First-principles data

According to r²SCAN, W2AlSi (P4mm) has an orbital-resolved DOS at E$_F$ for W 5d (eV⁻¹ per W atom) of 0.41, an orbital-resolved DOS at E$_F$ for Al 3p (eV⁻¹ per Al atom) of 0.065 and an orbital-resolved DOS at E$_F$ for Si 3p (eV⁻¹ per Si atom) of 0.056.
At the r²SCAN level, tetragonal ordered CaNi$_2$Ge$_{0.5}$Si$_{1.5}$ (P-4m2, tetragonal) shows an orbital-resolved DOS at E$_F$ for Ca 3d (eV⁻¹ per Ca atom) of 0.35, an orbital-resolved DOS at E$_F$ for Ni 3d (eV⁻¹ per Ni atom) of 0.50, an orbital-resolved DOS at E$_F$ for Ge 4s (eV⁻¹ per Ge atom) of 0.026, an orbital-resolved DOS at E$_F$ for Ge 4p (eV⁻¹ per Ge atom) of 0.31 and an orbital-resolved DOS at E$_F$ for Si 3p (eV⁻¹ per Si atom) of 0.42.
According to r²SCAN, tetragonal La$_2$Pt$_4$CuP$_3$ (P-4m2, tetragonal) has an orbital-resolved DOS at E$_F$ for La 5d (eV⁻¹ per La atom) of 0.50, an orbital-resolved DOS at E$_F$ for La 4f (eV⁻¹ per La atom) of 0.096, an orbital-resolved DOS at E$_F$ for Pt 5d (eV⁻¹ per Pt atom) of 0.34, an orbital-resolved DOS at E$_F$ for Cu 3d (eV⁻¹ per Cu atom) of 0.12 and an orbital-resolved DOS at E$_F$ for P 3p (eV⁻¹ per P atom) of 0.34.
At the r²SCAN level, tetragonal Sr$_2$MgAg$_3$Ga$_4$ (P-4m2, tetragonal) shows an orbital-resolved DOS at E$_F$ for Sr 4d (eV⁻¹ per Sr atom) of 0.55, an orbital-resolved DOS at E$_F$ for Ag 4d (eV⁻¹ per Ag atom) of 0.076, an orbital-resolved DOS at E$_F$ for Ga 4s (eV⁻¹ per Ga atom) of 0.050 and an orbital-resolved DOS at E$_F$ for Ga 4p (eV⁻¹ per Ga atom) of 0.76.
According to r²SCAN, tetragonal Sc$_4$ZrRh (P4/mmm, tetragonal) has an orbital-resolved DOS at E$_F$ for Sc 3d (eV⁻¹ per Sc atom) of 0.84, an orbital-resolved DOS at E$_F$ for Zr 4d (eV⁻¹ per Zr atom) of 1.15 and an orbital-resolved DOS at E$_F$ for Rh 4d (eV⁻¹ per Rh atom) of 0.42.
According to r²SCAN, tetragonal SrAu$_2$InAl (I-4m2, tetragonal) has an orbital-resolved DOS at E$_F$ for Sr 4d (eV⁻¹ per Sr atom) of 0.56, an orbital-resolved DOS at E$_F$ for Au 5d (eV⁻¹ per Au atom) of 0.12, an orbital-resolved DOS at E$_F$ for In 5s (eV⁻¹ per In atom) of 0.056, an orbital-resolved DOS at E$_F$ for In 5p (eV⁻¹ per In atom) of 0.60 and an orbital-resolved DOS at E$_F$ for Al 3p (eV⁻¹ per Al atom) of 0.61.
At the r²SCAN level, tetragonal Cu$_4$MnS$_4$ (I-42m, tetragonal) shows an orbital-resolved DOS at E$_F$ for Cu 3d (eV⁻¹ per Cu atom) of 0.28, an orbital-resolved DOS at E$_F$ for Mn 3d (eV⁻¹ per Mn atom) of 0.50 and an orbital-resolved DOS at E$_F$ for S 3p (eV⁻¹ per S atom) of 0.39.
At the r²SCAN level, monoclinic Sc$_2$AuGe (P2$_1$/m, monoclinic) shows an orbital-resolved DOS at E$_F$ for Sc 3d (eV⁻¹ per Sc atom) of 1.04, an orbital-resolved DOS at E$_F$ for Au 5d (eV⁻¹ per Au atom) of 0.068, an orbital-resolved DOS at E$_F$ for Ge 4s (eV⁻¹ per Ge atom) of 0.013 and an orbital-resolved DOS at E$_F$ for Ge 4p (eV⁻¹ per Ge atom) of 0.13.
At the r²SCAN level, orthorhombic Y$_3$Pd$_5$Al (Imma, orthorhombic) shows an orbital-resolved DOS at E$_F$ for Y 4d (eV⁻¹ per Y atom) of 0.77, an orbital-resolved DOS at E$_F$ for Pd 4d (eV⁻¹ per Pd atom) of 0.15 and an orbital-resolved DOS at E$_F$ for Al 3p (eV⁻¹ per Al atom) of 0.59.
According to r²SCAN, tetragonal Sc$_2$CoPtC (P4/mmm, tetragonal) has an orbital-resolved DOS at E$_F$ for Sc 3d (eV⁻¹ per Sc atom) of 0.36, an orbital-resolved DOS at E$_F$ for Co 3d (eV⁻¹ per Co atom) of 0.63, an orbital-resolved DOS at E$_F$ for Pt 5d (eV⁻¹ per Pt atom) of 0.22 and an orbital-resolved DOS at E$_F$ for C 2p (eV⁻¹ per C atom) of 0.23.
According to r²SCAN+U, trigonal FeTiIrO$_6$ (P-31c, trigonal) has an orbital-resolved DOS at E$_F$ for Fe 3d (eV⁻¹ per Fe atom) of 0.042, an orbital-resolved DOS at E$_F$ for Ti 3d (eV⁻¹ per Ti atom) of 0.098, an orbital-resolved DOS at E$_F$ for Ir 5d (eV⁻¹ per Ir atom) of 1.37 and an orbital-resolved DOS at E$_F$ for O 2p (eV⁻¹ per O atom) of 0.20.
At the r²SCAN level, monoclinic Sc$_5$TiGa$_6$ (C2/m, monoclinic) shows an orbital-resolved DOS at E$_F$ for Sc 3d (eV⁻¹ per Sc atom) of 0.64, an orbital-resolved DOS at E$_F$ for Ti 3d (eV⁻¹ per Ti atom) of 0.82, an orbital-resolved DOS at E$_F$ for Ga 4s (eV⁻¹ per Ga atom) of 0.027 and an orbital-resolved DOS at E$_F$ for Ga 4p (eV⁻¹ per Ga atom) of 0.20.
According to r²SCAN+rVV10, monoclinic ordered Y$_3$AsTe$_{0.5}$Se$_{1.5}$ (C2/m, monoclinic) has an orbital-resolved DOS at E$_F$ for Y 4d (eV⁻¹ per Y atom) of 0.55, an orbital-resolved DOS at E$_F$ for As 4s (eV⁻¹ per As atom) of 0.003, an orbital-resolved DOS at E$_F$ for As 4p (eV⁻¹ per As atom) of 0.057, an orbital-resolved DOS at E$_F$ for Te 5s (eV⁻¹ per Te atom) of 0.005, an orbital-resolved DOS at E$_F$ for Te 5p (eV⁻¹ per Te atom) of 0.063 and an orbital-resolved DOS at E$_F$ for Se 4p (eV⁻¹ per Se atom) of 0.057.
At the r²SCAN level, Ba3CaIr2O9 (C2/c) shows an orbital-resolved DOS at E$_F$ for Ba 5d (eV⁻¹ per Ba atom) of 0.041, an orbital-resolved DOS at E$_F$ for Ca 3d (eV⁻¹ per Ca atom) of 0.028, an orbital-resolved DOS at E$_F$ for Ir 5d (eV⁻¹ per Ir atom) of 0.81 and an orbital-resolved DOS at E$_F$ for O 2p (eV⁻¹ per O atom) of 0.16.
According to r²SCAN, orthorhombic ordered LaPd$_3$As$_{0.5}$P$_{0.5}$ (Pmmn, orthorhombic) has an orbital-resolved DOS at E$_F$ for La 5d (eV⁻¹ per La atom) of 0.57, an orbital-resolved DOS at E$_F$ for La 4f (eV⁻¹ per La atom) of 0.049, an orbital-resolved DOS at E$_F$ for Pd 4d (eV⁻¹ per Pd atom) of 0.16, an orbital-resolved DOS at E$_F$ for As 4s (eV⁻¹ per As atom) of 0.072, an orbital-resolved DOS at E$_F$ for As 4p (eV⁻¹ per As atom) of 0.27 and an orbital-resolved DOS at E$_F$ for P 3p (eV⁻¹ per P atom) of 0.21.
At the r²SCAN level, VFeCoZn (F-43m) shows an orbital-resolved DOS at E$_F$ for V 3d (eV⁻¹ per V atom) of 0.33, an orbital-resolved DOS at E$_F$ for Fe 3d (eV⁻¹ per Fe atom) of 0.62, an orbital-resolved DOS at E$_F$ for Co 3d (eV⁻¹ per Co atom) of 0.39 and an orbital-resolved DOS at E$_F$ for Zn 3d (eV⁻¹ per Zn atom) of 0.017.
At the r²SCAN level, HfTi2C (R-3m) shows an orbital-resolved DOS at E$_F$ for Hf 5d (eV⁻¹ per Hf atom) of 0.97, an orbital-resolved DOS at E$_F$ for Ti 3d (eV⁻¹ per Ti atom) of 0.75 and an orbital-resolved DOS at E$_F$ for C 2p (eV⁻¹ per C atom) of 0.080.
At the r²SCAN level, tetragonal Ca$_2$RuCu$_3$Ge$_4$ (P-4m2, tetragonal) shows an orbital-resolved DOS at E$_F$ for Ca 3d (eV⁻¹ per Ca atom) of 0.35, an orbital-resolved DOS at E$_F$ for Ru 4d (eV⁻¹ per Ru atom) of 1.37, an orbital-resolved DOS at E$_F$ for Cu 3d (eV⁻¹ per Cu atom) of 0.16, an orbital-resolved DOS at E$_F$ for Ge 4s (eV⁻¹ per Ge atom) of 0.059 and an orbital-resolved DOS at E$_F$ for Ge 4p (eV⁻¹ per Ge atom) of 0.42.
At the r²SCAN level, orthorhombic CaAg$_2$In$_3$ (Immm, orthorhombic) shows an orbital-resolved DOS at E$_F$ for Ca 3d (eV⁻¹ per Ca atom) of 0.41, an orbital-resolved DOS at E$_F$ for Ag 4d (eV⁻¹ per Ag atom) of 0.049, an orbital-resolved DOS at E$_F$ for In 5s (eV⁻¹ per In atom) of 0.065 and an orbital-resolved DOS at E$_F$ for In 5p (eV⁻¹ per In atom) of 0.45.
According to r²SCAN, La2PdZn3 (Pmm2) has an orbital-resolved DOS at E$_F$ for La 5d (eV⁻¹ per La atom) of 1.16, an orbital-resolved DOS at E$_F$ for La 4f (eV⁻¹ per La atom) of 0.13, an orbital-resolved DOS at E$_F$ for Pd 4d (eV⁻¹ per Pd atom) of 0.11 and an orbital-resolved DOS at E$_F$ for Zn 3d (eV⁻¹ per Zn atom) of 0.009.
According to r²SCAN, rhombohedral Ca$_3$Pt$_8$Sb (R3m, rhombohedral) has an orbital-resolved DOS at E$_F$ for Ca 3d (eV⁻¹ per Ca atom) of 0.18, an orbital-resolved DOS at E$_F$ for Pt 5d (eV⁻¹ per Pt atom) of 0.45, an orbital-resolved DOS at E$_F$ for Sb 5s (eV⁻¹ per Sb atom) of 0.018 and an orbital-resolved DOS at E$_F$ for Sb 5p (eV⁻¹ per Sb atom) of 0.86.
At the r²SCAN level, Co5NiAl6 (Cmmm) shows an orbital-resolved DOS at E$_F$ for Co 3d (eV⁻¹ per Co atom) of 0.31, an orbital-resolved DOS at E$_F$ for Ni 3d (eV⁻¹ per Ni atom) of 0.20 and an orbital-resolved DOS at E$_F$ for Al 3p (eV⁻¹ per Al atom) of 0.12.
According to r²SCAN, Ag14AuBi (Amm2) has an orbital-resolved DOS at E$_F$ for Ag 4d (eV⁻¹ per Ag atom) of 0.039, an orbital-resolved DOS at E$_F$ for Au 5d (eV⁻¹ per Au atom) of 0.081, an orbital-resolved DOS at E$_F$ for Bi 6s (eV⁻¹ per Bi atom) of 0.052 and an orbital-resolved DOS at E$_F$ for Bi 6p (eV⁻¹ per Bi atom) of 0.52.
According to r²SCAN, monoclinic Pd$_4$Pt$_2$Sn (C2/m, monoclinic) has an orbital-resolved DOS at E$_F$ for Pd 4d (eV⁻¹ per Pd atom) of 0.44, an orbital-resolved DOS at E$_F$ for Pt 5d (eV⁻¹ per Pt atom) of 1.00, an orbital-resolved DOS at E$_F$ for Sn 5s (eV⁻¹ per Sn atom) of 0.072 and an orbital-resolved DOS at E$_F$ for Sn 5p (eV⁻¹ per Sn atom) of 0.18.
At the r²SCAN level, orthorhombic erbium monosilicide (Pnma, orthorhombic) shows an orbital-resolved DOS at E$_F$ for Er 5d (eV⁻¹ per Er atom) of 0.63 and an orbital-resolved DOS at E$_F$ for Si 3p (eV⁻¹ per Si atom) of 0.14.
According to r²SCAN, MgGa2Bi (P4/mmm) has an orbital-resolved DOS at E$_F$ for Ga 4s (eV⁻¹ per Ga atom) of 0.095, an orbital-resolved DOS at E$_F$ for Ga 4p (eV⁻¹ per Ga atom) of 0.27, an orbital-resolved DOS at E$_F$ for Bi 6s (eV⁻¹ per Bi atom) of 0.038 and an orbital-resolved DOS at E$_F$ for Bi 6p (eV⁻¹ per Bi atom) of 0.33.
According to r²SCAN+rVV10, monoclinic BiPdIn$_2$S$_6$ (P2$_1$/m, monoclinic) has an orbital-resolved DOS at E$_F$ for Bi 6s (eV⁻¹ per Bi atom) of 0.00, an orbital-resolved DOS at E$_F$ for Bi 6p (eV⁻¹ per Bi atom) of 0.003, an orbital-resolved DOS at E$_F$ for Pd 4d (eV⁻¹ per Pd atom) of 0.29, an orbital-resolved DOS at E$_F$ for In 5s (eV⁻¹ per In atom) of 0.002, an orbital-resolved DOS at E$_F$ for In 5p (eV⁻¹ per In atom) of 0.004 and an orbital-resolved DOS at E$_F$ for S 3p (eV⁻¹ per S atom) of 0.090.
At the r²SCAN level, Y4Ru2Pd (R-3m) shows an orbital-resolved DOS at E$_F$ for Y 4d (eV⁻¹ per Y atom) of 0.45, an orbital-resolved DOS at E$_F$ for Ru 4d (eV⁻¹ per Ru atom) of 0.25 and an orbital-resolved DOS at E$_F$ for Pd 4d (eV⁻¹ per Pd atom) of 0.10.
According to r²SCAN, hexagonal Ba$_2$AgZnSn$_2$ (P-6m2, hexagonal) has an orbital-resolved DOS at E$_F$ for Ba 5d (eV⁻¹ per Ba atom) of 0.26, an orbital-resolved DOS at E$_F$ for Ag 4d (eV⁻¹ per Ag atom) of 0.083, an orbital-resolved DOS at E$_F$ for Zn 3d (eV⁻¹ per Zn atom) of 0.007, an orbital-resolved DOS at E$_F$ for Sn 5s (eV⁻¹ per Sn atom) of 0.010 and an orbital-resolved DOS at E$_F$ for Sn 5p (eV⁻¹ per Sn atom) of 0.77.
According to r²SCAN, monoclinic Sr$_2$Mg$_3$Rh$_2$ (C2/m, monoclinic) has an orbital-resolved DOS at E$_F$ for Sr 4d (eV⁻¹ per Sr atom) of 0.56 and an orbital-resolved DOS at E$_F$ for Rh 4d (eV⁻¹ per Rh atom) of 0.46.
At the r²SCAN level, hexagonal ordered Zr$_2$Sn$_{0.5}$Si$_{0.5}$C (P-6m2, hexagonal) shows an orbital-resolved DOS at E$_F$ for Zr 4d (eV⁻¹ per Zr atom) of 0.46, an orbital-resolved DOS at E$_F$ for Sn 5s (eV⁻¹ per Sn atom) of 0.009, an orbital-resolved DOS at E$_F$ for Sn 5p (eV⁻¹ per Sn atom) of 0.12, an orbital-resolved DOS at E$_F$ for Si 3p (eV⁻¹ per Si atom) of 0.29 and an orbital-resolved DOS at E$_F$ for C 2p (eV⁻¹ per C atom) of 0.042.
At the r²SCAN level, Sr8InAl2 (Immm) shows an orbital-resolved DOS at E$_F$ for Sr 4d (eV⁻¹ per Sr atom) of 0.33, an orbital-resolved DOS at E$_F$ for In 5s (eV⁻¹ per In atom) of 0.007, an orbital-resolved DOS at E$_F$ for In 5p (eV⁻¹ per In atom) of 0.43 and an orbital-resolved DOS at E$_F$ for Al 3p (eV⁻¹ per Al atom) of 0.30.